{"formula": "In8P3As5", "sg": "Pm, No. 6", "case": "ordering with Pm symmetry, 46% of pairs unlike", "xc": "LAK", "remark": "doubtful: it includes the strain energy of another functional's geometry", "configurational energy relative to the ordered Amm2 structure containing 42% unlike pairs [meV atom⁻¹]": -0.455}